Computed values

Q: What does r²SCAN on r²SCAN+rVV10 geometries give for a C atom (in C2H6N; bonded to 3 H and N; one of 2 alike) of the adsorbed product of the step SiMe3(NMe2) → SiMe3* + NMe2* on bare Au(111) (coverage 0.86 per nm²) (remark: the real surface's full reconstruction is left out; the product may have lower forms)?
A: The net Bader charge of the carbon atom in the ground state is 0.37 e, the Bader charge on core-ionised C, counting the hole's positive charge is -0.75 e and the Bader electrons gained by the adsorbate upon core-hole creation (overestimates the charge transfer) is 0.55.

Task: estimate the hybrid DFT (HSE06) result for a Ni interstitial defect (Ni_i) in α-Al2O3 (charge +1, spin 1/2, about Ci symmetry, nucleus: Al with 6 O at 1.83 to 1.99 Å, 3.7 Å from the atom with the most spin, mean of 2 alike) (remark: the isotropic part lacks core polarization).
Answer: isotropic hyperfine parameter a for ²⁷Al -1.35 MHz and ²⁷Al anisotropic hyperfine constant b (A∥ = a + 2b) 0.35 MHz

Task: estimate the result of a mean-field microkinetic model on RPBE//rev-vdW-DF2 (worse than guessing on published processes) for thermal (plasma-free) ALD of Mo on Mo(321), Mo(CO)6 + CH3OH chemistry (doses: 10 Pa for 2 s then 100 Pa for 10 s, with 5 s purges) (remark: this model missed its lab check; every site acts as a step edge in the model; the model has no sink for the precursor's carbon, so any that stays limits growth; saturation is unsure, as dense layers rebuild the surface; unlimited, CVD-like growth from an endless supply of gas, with solid Mo2C favoured).
Answer: net Mo deposition per ALD cycle at 300 °C 100 atoms/nm²

Q: What does r²SCAN+rVV10 give for a 3-atom Ir cluster on hydroxylated monoclinic HfO2(-111), with 2.3 terminal OH and 2.3 bridging OH per nm² (lowest form found, including any reaction with the surface) (remark: this method missed its lab check; it reacts with the surface, and a lower structure may well be missing)?
A: The −E_form per atom of the adsorbed cluster, relative to isolated adatoms (positive = stable) is 0.67 eV.

Task: estimate the r²SCAN+rVV10 result for hexafluoroacetylacetone (enol) adsorbed on α-cristobalite SiO2(101) with 4.9 F per nm² (coverage 0.61 per nm², intact).
Answer: sum of the net atomic Bader charges over the adsorbate 0.00 e and adsorption-induced vacuum level shift -0.26 eV

Task: estimate the r²SCAN ΔSCF result for a Ga atom (neighbours O at 1.79, 1.84, 1.86 and 1.92 Å; nearest metal Ga at 2.86 Å; 3.55 Å from the defect) at an O vacancy (charge +2; the missing O was bonded to 3 Ga; nearest metals Ga at 2.0 Å, Ga at 2.5 Å, Ga at 3.1 Å, Ga at 3.5 Å and Ga at 3.5 Å) in amorphous Ga-Zn oxide (Ga:Zn = 2:1) (remark: not checked against measurements; a learned potential made the glass; without the cell's charged background, about 0.2 eV higher per unit of positive charge).
Answer: Ga 2p chemical shift in binding energy, referenced to the average of all Ga sites in the defect-free film 0.10 eV

Q: What does RPBE//rev-vdW-DF2 give for Ni(tmeda)Cl2* + Al(CH3)3* -> Ni(tmeda)Cl* + Al(CH3)3Cl* on the Al-terminated (10-11) surface of Ni2Al3 (tmeda: tetramethylethylenediamine) (remark: this method puts whole depositions too far uphill)?
A: The reaction energy with each species adsorbed separately is -0.63 eV.

Task: estimate the LAK on r²SCAN geometries result for an O atom (bonded to 2 In and 2 Zn; 3.32 Å from the defect) at an O vacancy (charge +2; the missing O was bonded to 1 In and 2 Zn; nearest metals In at 2.1 Å, Zn at 2.3 Å, Zn at 2.4 Å, Zn at 3.1 Å and Zn at 3.1 Å) in amorphous In-Zn oxide (In:Zn = 1:5) (remark: such values missed their lab check; a learned potential made the glass).
Answer: ¹⁷O QCC (C_Q) -2.02 MHz

Q: What does r²SCAN+rVV10//rev-vdW-DF2 give for the reaction SiH3CH3* → CH3* + SiH3* on Si-terminated CoSi2(111) precovered with 2.7 Me-amd per nm² (1.49 nm² cell, Me-amd: N,N'-dimethylacetamidinate) (remark: the same calculation in rev-vdW-DF2 missed its lab check on clean surfaces' barriers; the layer rearranges into a lower form than its reference; the layer has a lower arrangement that the search missed; counts from the reactant's rearranged layer; the top may be too high, as its layer is in a higher form than the reactant's; the barrier may be too low, as DFT didn't follow the whole path)?
A: The activation energy from the adsorbed reactant is 2.13 eV.

Q: What does ωB97X-D3(BJ) give for the transition state of the gas-phase reaction CoCp(CO)2 + Si(OH)(OSiH3)3 → Co(OH)(CO)2 + Si(OSiH3)3(cyclo[CHCHCHCHCH]) (singlet path; second reactant: a molecular model of a lone silanol; surface modeled: silica) (remark: another of the model's groups binds in the highest saddle, which may lie too low)?
A: The Si-C distance (forming bond) is 2.32 angstrom and the Mayer's bond order for the nascent silicon-carbon bond is 0.38.

Q: What does r²SCAN molecular dynamics give for the C recoil in SiC (P63mc, no. 186) (one simulation of a 22.6 eV primary knock-on atom with 4 bonds to Si on one of the crystallographically distinct 4H sites, supercell of 192 atoms at 0 K, launched away from one bonding partner roughly 3° off their axis, 68° from the direction to a bonded atom and 112° from the c axis, along a line missing the silicon atom 3.2 Å ahead by 1.6 Å)?
A: The kinetic energy of the primary knock-on atom at 24.41 fs is 4.85 eV, the kinetic energy of the primary knock-on atom at 36 fs is 2.29 eV, the kinetic energy of the primary knock-on atom at 54.6 fs is 1.36 eV, the kinetic energy of the primary knock-on atom at 80.75 fs is 0.16 eV, the kinetic energy of the primary knock-on atom at 122.53 fs is 0.21 eV and the kinetic energy of the primary knock-on atom at 180.21 fs is 0.08 eV.

Q: What does r²SCAN+rVV10 on rev-vdW-DF2 geometries give for an ordered monolayer of the alcohol C4H10O (R-OH → RO* + H*, R = butyl, H* on a surface anion) on bare (10-10) surface of AlN (packing density 4.32 molecules/nm², 2 per supercell) (remark: not checked against measurements)?
A: The grafting energy per molecule from the vapour onto the ungrafted surface (favourable when negative) is -3.57 eV.

Q: What does r²SCAN+rVV10 on r²SCAN geometries give for the recoil ejection of N from the surface of GaN(0001), with H on three in four of the top Ga atoms (PKA: N with 4 N–Ga bonds to the surface, depth from topmost atom: 2.31 Å, direction: outward normal, cell: 1.05 nm², temperature: 0 K) (remark: not checked against measurements)?
A: The unrelaxed removal energy of neutral N (all atoms fixed) is 8.42 eV.

Task: estimate the r²SCAN + T-matrix and Boltzmann transport result for Y on C's site in C (Fd-3m) (charge +1, no free-carrier scattering) (remark: this method missed its lab check on dopants that give free carriers; rough, as its electronic state depends on the k-points; rough, as a distortion around the defect is nearly unstable; its structure depends on the supercell's size).
Answer: κ_lat(300 K) at a defect concentration of 1×10¹⁷ cm⁻³ 2320 W m⁻¹ K⁻¹, κ_ph (T = 300 K, n_def = 1 × 10¹⁸ cm⁻³) 2130 W m⁻¹ K⁻¹, κ_ph (T = 300 K, n_def = 1 × 10¹⁹ cm⁻³) 1340 W m⁻¹ K⁻¹ and phononic thermal conductivity at 300 K with 1 × 10²⁰ defects per cubic centimeter 385 W m⁻¹ K⁻¹

Task: estimate the harmonic transition-state theory on RPBE//rev-vdW-DF2 result for the elementary step RhCl3* → RhCl2* + Cl* on H-covered Rh(111) with 11.9 preadsorbed H atoms per nm² (slab cell with a surface area of 1.01 nm²) (remark: may be too fast, as any rise to the separated fragments isn't counted).
Answer: log10 k_fwd (s⁻¹) at 200 °C 10.0, log10 k_fwd (s⁻¹) at 300 °C 10.5, log10 k_fwd (s⁻¹) at 400 °C 10.8 and base-10 logarithm of the reaction probability per incident gas molecule at 300 °C, if not blocked by the layer 0.0

Q: What does DFT (r2SCAN) give for an O atom (bonded to 1 Ga and 2 Zn; 2.88 Å from the defect) at an O vacancy holding two H (charge 0; as two H on metals; the missing O was bonded to 1 In and 3 Zn; nearest metals Zn at 1.8 Å, In at 1.9 Å, Zn at 2.0 Å, Zn at 3.2 Å and Zn at 3.2 Å) in low-density amorphous InGaZnO4 (4.75 g/cm³) (remark: not checked against measurements; a learned potential made the glass; includes a lasting rearrangement of the glass; with the core hole its sign may differ)?
A: The O 1s binding energy shift in the initial-state approximation, relative to the O mean in the pristine film is 0.37 eV and the initial-state chemical shift of the O 1s XPS binding energy from the same atom's defect-free value is 0.50 eV.

Task: estimate the r²SCAN+rVV10 result for a gain peak (mostly the twist of NH2 bonded to Hf and Si) in the infrared difference spectrum (after less before, reacting groups only, field normal to the surface, 20 cm-1 line width) of the step N-H* + HfCl4 → N-HfCl3* + HCl on NH2/NH-terminated β-Si3N4(10-10) (4.5 NH2 nm⁻², 4.5 NH nm⁻²) (1.3 nm² per periodic cell) (remark: not checked against measurements; the product may have lower forms).
Answer: IR intensity gained per cell (single-line equivalent at equal height) 26 km/mol

Q: What does rev-vdW-DF2 give for a SnSSe (S-Sn-Se from the bottom) on SnSe2 bilayer in AbC BcA stacking (bottom-up stacking notation, uppercase anions, strained into a commensurate 1×1 cell) (remark: not checked against measurements)?
A: The energy of the valence band top measured from the vacuum level above is -5.791 eV and the energy of the conduction band bottom with the top-side vacuum level set to zero is -5.519 eV.

Q: What does HSE06 on r²SCAN geometries give for a Zn atom (neighbours O at 1.92, 1.94 and 1.97 Å; H at 1.86 Å; nearest metal Zn at 2.95 Å; 1.86 Å from the defect) at an O vacancy holding one H (charge 0; as H on metal; the missing O was bonded to 2 In and 2 Zn; nearest metals In at 1.6 Å, In at 2.1 Å, Zn at 2.3 Å, Zn at 3.1 Å and Zn at 3.5 Å) in amorphous 5:1:6 indium-gallium-zinc oxide (remark: not checked against measurements; a learned potential made the glass; it may ionize in a larger cell; the isotropic part lacks core polarization; this form is never the stable one in HSE06)?
A: The ⁶⁷Zn isotropic hyperfine parameter A_iso is 25.0 MHz, the principal ⁶⁷Zn HFCC (smallest in magnitude) is 22.4 MHz, the principal ⁶⁷Zn hyperfine coupling constant of intermediate magnitude is 22.8 MHz and the largest-magnitude principal component of the zinc-67 hyperfine interaction is 29.8 MHz.

Task: estimate the HSE06 on r²SCAN geometries result for an In atom (with a share of the trapped electrons; neighbours O at 2.19, 2.22, 2.29 and 2.38 Å; nearest metal Zn at 2.82 Å; 2.88 Å from the defect) at interstitial H (charge -1; as a hydroxyl; nearest metals Zn at 2.4 Å, Zn at 2.7 Å, Zn at 2.7 Å, In at 2.8 Å and In at 2.9 Å) in amorphous In-Zn-O with In:Zn = 1:3 (remark: such values missed their lab check, which had only other elements; a learned potential made the glass; it may ionize in a larger cell; metals trap two of the electrons, and in HSE06 such forms are almost never as stable as charge +1; includes a lasting rearrangement of the glass; the sign means little, as η is near 1).
Answer: C_Q(¹¹⁵In) 137 MHz and quadrupole asymmetry parameter η 0.84

Q: What does DD-PBE0 on HSE06 geometries give for Si on Zr's site next to Ti on Zr's site in monoclinic ZrO2 (P21/c) (charge +1, spin 1/2, about C1 symmetry, nucleus: Zr with 7 O at 2.04 to 2.27 Å, 2.24 Å from the atom with the most spin) (remark: a lower, rearranged state exists; the isotropic part lacks core polarization)?
A: The ⁹¹Zr dipolar hyperfine term T (A∥ = a_iso + 2T) is 0.28 MHz.

Q: What does DD-PBE0 on HSE06 geometries give for a pair made of Cl at the O position and N at the O position (Cl_O–N_O) in β-Ga2O3 (charge +1, spin 1/2, on the O site with 3 Ga at a mean 1.91 Å and the O site with 3 Ga at a mean 1.87 Å, about C1 symmetry, nucleus: Cl with 3 Ga at 2.28 to 2.41 Å, part of the defect, 3.15 Å from the atom with the most spin)?
A: The C_Q(³⁵Cl) is -14.7 MHz and the ∫(ρ↑ − ρ↓) dV over the atom's Voronoi cell is 0.005 electrons.

Task: estimate the LAK on r²SCAN geometries result for a Zn atom (with a share of the trapped electrons; neighbours O at 1.91, 2.03, 2.18 and 2.34 Å; nearest metal Zn at 2.44 Å; 2.59 Å from the defect) at interstitial H (charge -1; as a hydroxyl; nearest metals Zn at 2.6 Å, In at 2.6 Å, In at 2.9 Å, In at 2.9 Å and In at 3.0 Å) in amorphous 2:1:2 indium-gallium-zinc oxide (remark: such values missed their lab check; a learned potential made the glass; it may ionize in a larger cell; metals trap two of the electrons, and in HSE06 such forms are almost never as stable as charge +1; the sign means little, as η is near 1).
Answer: C_Q (e²qQ/h) of ⁶⁷Zn 20.2 MHz and quadrupole asymmetry parameter η 0.91

Task: estimate the r²SCAN+rVV10 result for the reaction Si-O + H2S → Si-SH + H-O of one molecule with one Si-O bond in HfSiO4 in the amorphous state (TS, representative 1.66 Å bond, attacked Si with 4 O neighbours, leaving O with 1 Si + 2 Hf neighbours at 100° and 101° to the bond) (remark: a learned potential made the glass; leaves out any barrier to the bond's final parting; a higher saddle may lie on the way).
Answer: imaginary frequency (rest of the glass fixed) 500 1/cm, separation between the Si under attack and the departing O 1.77 angstrom, Si–S distance (attacked atom to the molecule's S) 2.35 angstrom, separation of the migrating hydrogen from the molecule-derived sulfur 1.77 angstrom and r(leaving O···transferred H) 1.10 angstrom